A Ga atom (with a share of the trapped electrons; neighbours O at 1.94, 2.00, 2.01 and 2.25 Å; nearest metal Ga at 3.10 Å; 1.8 Å from the defect) at an O vacancy (charge 0; the missing O was bonded to 1 In, 1 Ga and 1 Zn; nearest metals Ga at 1.8 Å, In at 2.1 Å, Zn at 2.4 Å, Ga at 2.8 Å and Ga at 3.2 Å) in InGaZnO4 in the amorphous state was studied in r2SCAN meta-GGA (remark: such values missed their lab check; a learned potential made the glass; it may ionize in a larger cell), where its quadrupole coupling C_Q of ⁷¹Ga equals -15.0 MHz and its field-gradient asymmetry η equals 0.30.